DFT results

When Li incorporated on the In sublattice in zinc blende InP (F-43m, cubic) (charge state -2) is calculated with r²SCAN + T-matrix (remark: not checked against measurements; the defect's scattering is probably a little low; a weak resonance can come from the cell's size; the change in the bonds probably reaches beyond the atoms calculated), the phonon frequency at the scattering resonance is 3.0 THz. We ran r²SCAN+rVV10 on the 180° DW parallel to (11-20) in R3c LiTaO3 (the Y wall) and found that its average length of the bonds formed by Li within a ferroelectric domain is 2.143 Å, its average length of the bonds formed by Ta within a ferroelectric domain is 1.989 Å, its average bond length of Li at the domain wall is 2.159 Å, its average bond length of Ta at the domain wall is 1.983 Å, its mean Li bond length at the transition state for domain-wall motion is 2.130 Å and its mean Ta bond length at the transition state for domain-wall motion is 1.983 Å. We ran r2SCAN on orthorhombic Pd2LuSi (Pnma, orthorhombic) (DFT structure at the r2SCAN level, a axis longest and c shortest) and found that its specific Sharvin conductance, (111) plane is 0.251 ×10¹⁵ S/m². We ran transition-state theory on ωB97M-V//r²SCAN+rVV10 on tricarbonyl(trimethylenemethane)ruthenium adsorbed on a full inhibitor layer of benzoic acid (bound by PhCOOH + OH* → C7H5O2* + H2O; 0.7 per nm²) on methylated amorphous SiO2 (a model of SiOCH), with 2.8 Si-CH3 and 1.4 OH per nm² (1.45 nm² cell) (remark: not checked against measurements; one patch of a glass that a learned potential made; the slab may have a lower form; with estimated vibrations) and found that its activation energy for molecular desorption from the Arrhenius equation at 250 °C is 0.54 eV, its base-10 logarithm of the rate constant for desorption of the intact molecule in s⁻¹ at 150 °C is 11.1 and its base-10 logarithm of the rate constant for desorption of the intact molecule in s⁻¹ at 250 °C is 12.3. We ran r2SCAN on Cl incorporated on the O sublattice in tetragonal SnZn2O4 (P4_122, tetragonal) (site 8d, coordination Zn ×3, Sn ×1, d_avg = 2.04 Å) and found that its Bader charge of the Cl atom in charge state +1 is -0.63 e. When an isolated pair of neutral O and Cl atoms (lowest electronic state found, relative to the separate atoms) is calculated with scalar-relativistic PBE0 (remark: not checked against measurements), the two-body interaction energy at 0.35 Å separation is 907.0 eV, the two-body interaction energy at 0.4 Å separation is 650.7 eV, the two-body interaction energy at 0.45 Å separation is 484.4 eV, the two-body interaction energy at 0.5 Å separation is 371.7 eV, the two-body interaction energy at 0.6 Å separation is 224.5 eV and the two-body interaction energy at 0.7 Å separation is 126.2 eV. We ran optB88-vdW//rev-vdW-DF2 on the reaction MoCp(CO)2(NO)* → MoCp(CO)2* + NO* on Mo(110) precovered with 11.4 H per nm² (1.75 nm² cell) (remark: the same calculation in rev-vdW-DF2 missed its lab check on clean surfaces' barriers; only an estimate, as no saddle converged) and found that its transition-state energy relative to the gas-phase reactant is -4.49 eV and its change in apparent activation energy relative to the clean surface, both measured from the gas phase is 0.94 eV. We ran HSE06 ΔSCF on r²SCAN+rVV10 geometries on an I atom (bonded to Al of the surface) of reacted TiI4 (split into I3Ti (on Al and O) and I (on Al)) on clean α-Al2O3(0001) surface (at a coverage of 0.73/nm²) (remark: its lab check passed, but had no case like this; other products may be lower) and found that its I 3d5/2 core-electron binding energy (CEBE) from the adsorbate-free substrate's vacuum level on a scale anchored to one measured line is 623.56 eV. When outward diffusion of N at the Rh(110) surface (1.6 N atoms/nm², from its most stable site 2.15 to 4.3 Å deep to that up to 2.15 Å deep) is calculated with RPBE on rescaled rev-vdW-DF2 geometries (remark: run without spin, though it may be magnetic), the overall activation energy (no ZPE) is 1.09 eV. When a free-standing 0.98 nm diameter [110] nanowire of Pt (Fm-3m) (14 atoms per repeat) is calculated with r²SCAN on rescaled PBEsol geometries (remark: not checked against measurements), the E − E_bulk per atom at 0 K is 0.759 eV atom⁻¹ and the excess energy normalized by the nominal surface area at 0 K is 1.96 J/m2. When the 11 non-hydroxyl O atoms (those within 4 Å of the defect) at interstitial H (charge -1; as a hydroxyl; nearest metals Zn at 2.3 Å, Zn at 2.6 Å, Zn at 2.6 Å, In at 2.7 Å and Zn at 2.9 Å) in a-InGaZnO4 cooled at a rate of 3 × 10¹² K/s is calculated with r2SCAN (remark: not checked against measurements; a learned potential made the glass; metals trap two of the electrons, and in HSE06 such forms are almost never as stable as charge +1; includes a lasting rearrangement of the glass; without the cell's charged background, about 0.2 eV higher per unit of positive charge), the initial-state contribution to the mean oxygen 1s binding-energy shift from the same atoms in the absence of the defect is 0.19 eV. When Al(C2H5)Cl2(a) → AlCl2(a) + C2H5(a), RhAl(110), Al/Rh termination is calculated with rev-vdW-DF2, the length of the breaking Al-C bond in the transition state is 2.85 Å, the ν_imag of the transition state (magnitude, slab frozen) is 70 1/cm, the Q_ads^TS (Bader, net) is 0.15 e and the change in forward activation energy on including zero-point energy is -0.02 eV. When a Zn atom (bonded to 5 O; 3.97 Å from the defect) at interstitial H (charge -1; as a hydroxyl; nearest metals In at 2.5 Å, Zn at 2.7 Å, In at 2.7 Å, In at 2.8 Å and Zn at 3.1 Å) in amorphous indium gallium zinc oxide with an atomic ratio of In:Ga:Zn = 3:1:1 is calculated with r2SCAN (remark: not checked against measurements; a learned potential made the glass; it may ionize in a larger cell; metals trap two of the electrons, and in HSE06 such forms are almost never as stable as charge +1; without the cell's charged background, about 0.2 eV higher per unit of positive charge; with the core hole its sign may differ), the initial-state ΔBE(Zn 1s) vs. the Zn mean in the defect-free film is -0.78 eV and the change in the atom's initial-state Zn 1s binding energy on introducing the defect is -0.35 eV. When intact adsorbed CF2 on clean Si(100)-p(2×2) surface with asymmetric dimers (at a coverage of 0.85/nm²) is calculated with r²SCAN on r²SCAN+rVV10 geometries, the adsorbate-induced vacuum level shift relative to the adsorbate-free surface is 0.19 eV. When the reaction SiH2Cl* → SiHCl* + H* on Si-terminated ZrSi2(021) (axes c < a < b) is calculated with RPBE//rev-vdW-DF2 (remark: not checked against measurements), the reaction energy with each species adsorbed separately is -0.30 eV. When (cyclopentadienyl)trimethoxohafnium adsorbed on bare Cu(111) (0.88 nm² cell) is calculated with transition-state theory on r²SCAN+rVV10, the activation energy for molecular desorption from the Arrhenius equation at 250 °C is 1.26 eV, the log10 of the attempt frequency for molecular desorption in s⁻¹ at 250 °C is 20.2, the base-10 logarithm of the rate constant for desorption of the intact molecule in s⁻¹ at 150 °C is 5.1, the base-10 logarithm of the rate constant for desorption of the intact molecule in s⁻¹ at 250 °C is 8.0, the base-10 logarithm of the rate constant for desorption of the intact molecule in s⁻¹ at 350 °C is 10.0 and the base-10 logarithm of the rate constant for desorption of the intact molecule in s⁻¹ at 450 °C is 11.3. When Pb on Ga's site in wurtzite GaN (P63mc) (charge +1) is calculated with r²SCAN + T-matrix (remark: not checked against measurements; the defect's scattering is probably a little low; a weak resonance can come from the cell's size), the phonon frequency at the scattering resonance is 2.7 THz. When wurtzite AlN co-doped with Mg (16.7% of cation sites) and Hf (16.7% of cation sites) (single-domain (0001) epitaxial film, -1% biaxial strain, alloy modeled by one Al32Mg8Hf8N48 SQS) is calculated with PBEsol (remark: the same calculation in r2SCAN+rVV10 missed its lab check), the effective d33 of a film clamped by its substrate, along the film normal is 8.96 pm/V. We ran ωB97X-D3(BJ) on gaseous Nb(SiH3)F4⁺ (doublet, rearranged, cation of: tetrafluoro(silyl)niobium) and found that its net atomic charge of niobium in the Hirshfeld scheme is 1.19 e, its lowest net atomic charge on F from Hirshfeld population analysis is -0.18 e, its highest q_Hirshfeld among the F atoms is -0.12 e, its Nb Hirshfeld spin population is 0.88 and its Hirshfeld spin population on each F atom is 0.03. We ran DLPNO-CCSD(T)/CBS//B3LYP-D4 plus ωB97M-V/SMD solvation with no outer waters and a literature proton hydration energy on the ionization of [Al(C5H7O2)(H2O)4]²⁺ in water to H⁺ and the conjugate base [Al(C5H7O2)(OH)(H2O)3]⁺ (ligand, in any protonation state: acetylacetonate) (remark: the same calculation in ωB97M-V/SMD missed its lab check; the method's mean absolute error on like measurements is 4.4 log units) and found that its −log₁₀ K_a (T = 25 °C) is 1.7. We ran PBEsol + dilute-defect thermodynamics with r²SCAN vibrations on a Si-on-Ni antisite defect in orthorhombic Ni2Si (Pnma, orthorhombic) (multiplicity 4, point symmetry .m., most stable such form found) (remark: not checked against measurements) and found that its log₁₀ of the thermal-equilibrium defect concentration per lattice site at 400 °C at exact stoichiometry is -16.1, its log10 of the equilibrium defect concentration per lattice site at 400 °C with 0.2 at.% excess Ni is -20.8 and its log10 of the equilibrium defect concentration per lattice site at 400 °C with 0.2 at.% excess Si is -3.0. When the gas-phase dissociative ionization e⁻ + Ru(CO)2(N2) → Ru(CO)2 + N2⁺ + 2 e⁻ is calculated with r²SCAN-D4//ωB97X-D3(BJ) (remark: not checked against measurements), the E_th (thermochemical, 0 K) is 16.56 eV. We ran rev-vdW-DF2 on CH3CH(CH3)CH2C(CH3)CH3 adsorbed on the Ru(10-15) surface (remark: this method missed its lab check) and found that its formation energy w.r.t. CH4(g) + H2(g) is 3.13 eV. We ran transition-state theory with Eckart tunneling on ωB97M-V//ωB97X-D3(BJ) on the gas-phase reaction HfCl4 + cyclo[NHSiH2NHSiH2] → Hf(NHSiH2NHSiH2Cl)Cl3 (second reactant: a molecular model of a silazane ring of two Si; surface modeled: silicon nitride) (remark: not checked against measurements; a structure keeps a stray imaginary mode; overstated, as the saddle lies below the reactants) and found that its log10 rate constant (cm3 molecule-1 s-1, 100 °C, high-P limit) is -12.3, its log10 rate constant (cm3 molecule-1 s-1, 200 °C, high-P limit) is -12.8, its log10 rate constant (cm3 molecule-1 s-1, 300 °C, high-P limit) is -13.2 and its log10 rate constant (cm3 molecule-1 s-1, 400 °C, high-P limit) is -13.4. We ran RPBE//rev-vdW-DF2 on NiOCp adsorbed on Ni(111) (remark: the same calculation in rev-vdW-DF2 missed its lab check) and found that its formation energy w.r.t. Ni(s) + CH4(g) + H2O(g) + H2(g) is 7.47 eV. We ran r²SCAN on r²SCAN+rVV10 geometries on an F atom (bonded to 2 Hf of the surface) of reacted ClF3 (split into ClF2 (on Hf) and F (on Hf)) on HfO2(-111) (monoclinic, hydroxylated, 2.3 terminal OH nm⁻² + 2.3 bridging OH nm⁻²) (at a coverage of 0.76/nm²) (remark: other products may be lower) and found that its ground-state q_Bader(F) is -0.76 e, its net Bader charge of the core-ionized fluorine atom, core-hole charge included is -0.02 e and its ΔN_Bader of the adsorbate (core-hole state minus ground state, overestimates charge transfer) is 0.23. When gaseous AsOBr (name: bromooxoarsenic) is calculated with ωB97M-V without VV10//ωB97X-D3(BJ), the permanent dipole moment is 2.77 D. We ran DD-PBE0 on a-In-Ga-Zn-O (In:Ga:Zn = 10:1:1) containing an O_i defect (site that forms a peroxide in charge state 0, with one O bonded to In at 2.12 Å and Ga at 2.15 Å and the other to In at 2.17 and 2.18 Å) (remark: a learned potential made the glass; not checked against measurements, and a related check on crystals missed; one site in one model) and found that its charge-state transition level (2-/0) under the CBM is 0.93 eV and its charge-state transition level (2-/0) referenced to the VBM is 1.76 eV. When the gas-phase ion-pair formation e⁻ + PbOF → PbF⁺ + O⁻ + e⁻ is calculated with ωB97M-V//ωB97X-D3(BJ) (remark: not checked against measurements), the E_th (thermochemical, 0 K) is 8.75 eV. We ran r²SCAN + Boltzmann transport with electron-phonon scattering on tetragonal AgHf2 (I4/mmm, tetragonal) (remark: this method missed its lab check) and found that its electron-phonon resistivity at 295 K along [100] is 17.8 uOhm cm, its c-axis phonon-limited resistivity at 295 K is 18.6 uOhm cm, its phonon-limited electrical resistivity at 295 K from the direction-averaged conductivity is 18.1 uOhm cm and its electron mean free path at 295 K, ρλ/ρ_ph is 11.7 nm. When an O atom (bonded to 1 In, 1 Ga and 2 Zn; 2.72 Å from the defect) at interstitial H (charge -1; as a hydroxyl; nearest metals In at 2.5 Å, In at 2.6 Å, Zn at 2.6 Å, Zn at 2.8 Å and In at 2.9 Å) in amorphous indium gallium zinc oxide with an atomic ratio of In:Ga:Zn = 1:1:2 is calculated with r2SCAN (remark: such values missed their lab check; a learned potential made the glass; metals trap two of the electrons, and in HSE06 such forms are almost never as stable as charge +1), the ¹⁷O quadrupole coupling C_Q (eQV_zz/h) is 2.30 MHz and the electric-field-gradient (EFG) asymmetry η is 0.48. When an In atom (bonded to 5 O and 1 H; to 5 O without the defect; 2.20 Å from the defect) at an O vacancy holding one H (charge -1; as H on metal; the missing O was bonded to 1 In, 2 Ga and 1 Zn; nearest metals Ga at 1.3 Å, In at 1.7 Å, Zn at 2.7 Å, Ga at 3.1 Å and Zn at 3.3 Å) in amorphous In-Ga-Zn oxide (In:Ga:Zn = 2:1:3) is calculated with r2SCAN (remark: not checked against measurements; a learned potential made the glass; metals trap two of the electrons, and in HSE06 such forms are almost never as stable as charge +1; without the cell's charged background, about 0.2 eV higher per unit of positive charge; with the core hole its sign may differ), the initial-state ΔBE(In 1s) vs. the In mean in the defect-free film is 0.10 eV and the change in the atom's initial-state In 1s binding energy on introducing the defect is -0.06 eV.